Simulation summary

Cu5Co2PtNi6 (Cm) was studied in PET-OMat-S (machine-learned potential), where its shear modulus (Hill average) equals 65.39 GPa, its Young's modulus (Hill average) equals 174.9 GPa, its highest zone-centre vibration of the computed cell equals 276.3 cm⁻¹, its Poisson's ratio (Hill average) equals 0.337, its longitudinal speed of sound in a polycrystal equals 5.141 km/s and its transverse speed of sound in a polycrystal equals 2.548 km/s.
Sb6S4Te5 (Cm) was studied in PET-MAD-S 1.6+D3(BJ) (machine-learned potential), where its shear modulus (Hill average) equals 14.32 GPa, its Young's modulus (Hill average) equals 36.64 GPa and its Poisson's ratio (Hill average) equals 0.279.
Ru2GeSi (P21) was studied in PET-MAD-S 1.6 (machine-learned potential), where its shear modulus (Hill average) equals 68.82 GPa, its Young's modulus (Hill average) equals 179.9 GPa, its Poisson's ratio (Hill average) equals 0.307, its longitudinal speed of sound in a polycrystal equals 5.202 km/s, its transverse speed of sound in a polycrystal equals 2.744 km/s and its elastic Debye temperature equals 381.2 K.
Zr3Ni (Cmcm) was studied in SevenNet-0 (machine-learned potential), where its shear modulus (Hill average) equals 14.94 GPa, its Young's modulus (Hill average) equals 42.88 GPa, its Poisson's ratio (Hill average) equals 0.435, its longitudinal speed of sound in a polycrystal equals 4.358 km/s, its transverse speed of sound in a polycrystal equals 1.473 km/s and its elastic Debye temperature equals 183.6 K.